According to phonons at Γ and the response to a field (r²SCAN), Cu2ZnSiSe2S2 in Pc (temperature: 600, bands: hse06, carriers: electrons, doping: 19) has an εs (AMSET input) of 9.4 and an effective polar optical phonon energy of 34 meV.
At the phonons at Γ and the response to a field (r²SCAN) level, SrCuAs in P6_3/mmc shows an εs (AMSET input) of 18.3 and an effective polar optical phonon energy of 23 meV.
According to phonons at Γ and the response to a field (r²SCAN+rVV10), Zn2Sn2Sb3P in C2 has an εs (AMSET input) of 17.6 and an effective polar optical phonon energy of 26 meV.
At the phonons at Γ and the response to a field (r²SCAN+rVV10) level, ordered SnTe0.25S0.75 in Pm shows an εs (AMSET input) of 32.7 and an effective polar optical phonon energy of 24 meV.
At the phonons at Γ and the response to a field (r²SCAN+rVV10) level, SbSe2 in Cmc2_1 shows an εs (AMSET input) of 105.6 and an effective polar optical phonon energy of 16 meV.
At the phonons at Γ and the response to a field (r²SCAN) level, Mg2GeSiN4 in Pmn2_1 shows an εs (AMSET input) of 8.5 and an effective polar optical phonon energy of 97 meV.
At the phonons at Γ and the response to a field (r²SCAN+rVV10) level, Ba3BiBO3 in P63/mmc (temperature: 900, bands: hse06, carriers: holes, doping: 19) shows an εs (AMSET input) of 12.9 and an effective polar optical phonon energy of 27 meV.
At the phonons at Γ and the response to a field (r²SCAN+rVV10) level, AlSiS in R-3m shows an εs (AMSET input) of 8.4 and an effective polar optical phonon energy of 50 meV.
According to phonons at Γ and the response to a field (r²SCAN+rVV10), hexagonal Y2O2S has an εs (AMSET input) of 12.9 and an effective polar optical phonon energy of 60 meV.
At the phonons at Γ and the response to a field (r²SCAN) level, SrP in P-62m shows an εs (AMSET input) of 11.3 and an effective polar optical phonon energy of 31 meV.
According to phonons at Γ and the response to a field (r²SCAN), LiAlSe2 in Pna2_1 has an εs (AMSET input) of 6.9 and an effective polar optical phonon energy of 48 meV.
At the phonons at Γ and the response to a field (r²SCAN) level, BaCu2GeS4 in P3121 shows an εs (AMSET input) of 10.4 and an effective polar optical phonon energy of 27 meV.
According to phonons at Γ and the response to a field (r²SCAN+rVV10), ordered AlSb0.75As0.25 in P-43m has an εs (AMSET input) of 11.3 and an effective polar optical phonon energy of 43 meV.
According to phonons at Γ and the response to a field (r²SCAN), RbSb in P2_12_12_1 has an εs (AMSET input) of 10.5 and an effective polar optical phonon energy of 9 meV.
According to phonons at Γ and the response to a field (r²SCAN), BeGeAsP in Cc has an εs (AMSET input) of 11.5 and an effective polar optical phonon energy of 41 meV.
At the phonons at Γ and the response to a field (r²SCAN+rVV10) level, ZnBe3Te4 in P-43m shows an εs (AMSET input) of 8.8 and an effective polar optical phonon energy of 42 meV.
According to phonons at Γ and the response to a field (r²SCAN+rVV10), FeSbTe in P2_1/c has an εs (AMSET input) of 37.0 and an effective polar optical phonon energy of 36 meV.
At the phonons at Γ and the response to a field (r²SCAN) level, Zr3Ni3Sb4 in I-43d shows an εs (AMSET input) of 45.9 and an effective polar optical phonon energy of 23 meV.
At the phonons at Γ and the response to a field (r²SCAN+rVV10) level, SnSi2Te6 in C2/c (temperature: 600, bands: hse06, carriers: holes, doping: 19) shows an εs (AMSET input) of 12.7 and an effective polar optical phonon energy of 13 meV.
According to phonons at Γ and the response to a field (r²SCAN), HgSiN2 in Pna2_1 has an εs (AMSET input) of 16.8 and an effective polar optical phonon energy of 50 meV.
According to phonons at Γ and the response to a field (r²SCAN), spinel ZnIn2O4 in Fd-3m has an εs (AMSET input) of 10.5 and an effective polar optical phonon energy of 66 meV.
According to phonons at Γ and the response to a field (r²SCAN), CaBi4O9 in P2/c has an εs (AMSET input) of 25.5 and an effective polar optical phonon energy of 44 meV.
According to phonons at Γ and the response to a field (r²SCAN+rVV10), Ag2InGaS4 in I-4 has an εs (AMSET input) of 9.2 and an effective polar optical phonon energy of 35 meV.
According to phonons at Γ and the response to a field (r²SCAN), Ga2AlTe3 in C2/m (temperature: 600, bands: hse06, carriers: holes, doping: 19) has an εs (AMSET input) of 9.2 and an effective polar optical phonon energy of 24 meV.